Simulation summary

Calculations on an MFM capacitor at 0 V (ferroelectric: Pca21 Hf0.5Zr0.5O2 (001), both electrodes: Si-terminated MoSi2 (001)) (8 cation planes thick, ordered alloy, tetragonal MoSi2 strained to fit the film, abrupt single-domain model, polarization counted from cubic fluorite, polarized from bottom to top, with one O moved from the film's outermost layer into the electrode at the bottom interface, one per 53 Å², neutral cell) with PBEsol on r²SCAN+rVV10 geometries (remark: not checked against measurements; an unfinished lab check has two electrodes in the wrong order) yield an O transfer energy from the film into the electrode of 3.41 eV.
Calculations on H on O's site in beta-Ga2O3 (C2/m) (threefold (two tetrahedral Ga neighbors) O site, charge +1, no free-carrier scattering, 1e20 defects/cm³) with r²SCAN + T-matrix and Boltzmann transport (remark: this method missed its lab check on dopants that give free carriers; the defect's scattering is probably a little low) yield an average inverse phonon lifetime due to defects at 1.5 THz of 0.88 ns⁻¹, an average inverse phonon lifetime due to defects at 2 THz of 2.9 ns⁻¹, an average inverse phonon lifetime due to defects at 3 THz of 35 ns⁻¹, an average inverse phonon lifetime due to defects at 4 THz of 46 ns⁻¹ and an average inverse phonon lifetime due to defects at 6 THz of 53 ns⁻¹.
Calculations on adsorbed SiCl(CH3)3 on the bare (110) facet of NiAl (undissociated, 1.08 molecules/nm²) with r²SCAN+rVV10 yield a Q_Bader(adsorbate), net of -0.05 e and an adsorbate-induced work function change of -0.74 eV.
With r²SCAN+rVV10//rev-vdW-DF2, we obtain for beta-Ta2H (C222) (remark: not checked against measurements) a formation free energy at 200 °C including harmonic vibrational contributions, with solid Ta and H2 gas at 1 bar as reference states of -0.057 eV per atom, a formation free energy at 300 °C including harmonic vibrational contributions, with solid Ta and H2 gas at 1 bar as reference states of -0.031 eV per atom and a formation free energy at 400 °C including harmonic vibrational contributions, with solid Ta and H2 gas at 1 bar as reference states of -0.004 eV per atom.
Calculations on Sb_5 cluster on monolayer WS2 (minimum-energy piled-up or vertical arrangement) with r²SCAN+rVV10 yield a minimum Sb-Sb interatomic distance in the cluster of 2.81 Å, a min. distance to a surface sulfur atom of 3.52 Å, a qB(cluster) of 0.16 e, a sum of the Hirshfeld spin moments of the cluster atoms of 0.9 μB and a cluster–support adhesion energy, E_adh (gas-phase cluster fixed in the adsorbed geometry as reference, positive for binding) of 0.74 eV.
Calculations on the reaction CCH2CHC* + O* → CCHCHC* + OH* on Rh(211) with RPBE//rev-vdW-DF2 yield a barrier height from the separately adsorbed reactants of 1.04 eV.
With rev-vdW-DF2, we obtain for the elementary step Al(CH3)3F* + * → Al(CH3)3* + F* on W(110) (remark: this method missed its lab check; a pose with a barely broken bond is lower; only an estimate, as no saddle converged; the top lies below the separated reactants or products) an ETS − EIS, with the adsorbed reactant as initial state of -0.01 eV.
Calculations on a substitutional F impurity at the Sb site in cubic AlSb with HSE yield a shortest F–Al separation, defect charge +2 of 1.92 Å, a magnitude of the F displacement from its lattice site for defect charge +2 of 1.12 Å, a shortest F–Al separation, defect charge 0 of 1.90 Å, a magnitude of the F displacement from its lattice site for defect charge 0 of 1.37 Å, a shortest F–Al separation, defect charge -2 of 1.80 Å and a magnitude of the F displacement from its lattice site for defect charge -2 of 1.33 Å.
Calculations on a Si vacancy with added H near the interface of SiO2 on the polar faces of 4H-SiC (3.2 Å into the 4H-SiC from interface 1, the Si face, (0001), of 4H-SiC against SiO2) with r²SCAN (remark: one site in one model; not checked against measurements) yield a reaction energy ΔE for passivation with H2 molecules as the atom reservoir (ΔE < 0 if exothermic, EF at midgap in 4H-SiC) of -1.84 eV.
With scalar-relativistic r²SCAN, we obtain for an isolated neutral Te–Pt atom pair (lowest electronic state obtained, classical binary collision, repulsive part of the potential only, tellurium on platinum at rest, incident energy in the lab frame) (remark: not checked against measurements) a nuclear stopping cross-section Sn(E) at E = 165 eV of 450 eV Å², a nuclear stopping cross-section Sn(E) at E = 496 eV of 905 eV Å², a nuclear stopping cross-section Sn(E) at E = 1654 eV of 1750 eV Å² and a nuclear stopping cross-section Sn(E) at E = 4962 eV of 2960 eV Å².
Calculations on an isolated neutral Mg–Ta atom pair (zero of energy at infinitely separated atoms, lowest electronic state obtained) with scalar-relativistic MP2 (remark: not checked against measurements) yield an energy relative to the separated atoms at R = 0.25 Å of 8331.0 eV, an energy relative to the separated atoms at R = 0.3 Å of 5288.6 eV, an energy relative to the separated atoms at R = 0.35 Å of 3513.2 eV, an energy relative to the separated atoms at R = 0.4 Å of 2434.8 eV, an energy relative to the separated atoms at R = 0.45 Å of 1738.9 eV and an energy relative to the separated atoms at R = 0.5 Å of 1262.3 eV.
With ωB97M-V//r²SCAN+rVV10, we obtain for the reaction Ni* + CH3COOH(g) → Ni(CH3COO)* + H* (on O) at a top Ni atom (originally bonded to 5 O) on pristine NiO(100) surface (periodic surface cell, 1.38 nm² in area) (remark: not checked against measurements) a ΔE_rxn for the ligand-uptake step of -1.35 eV.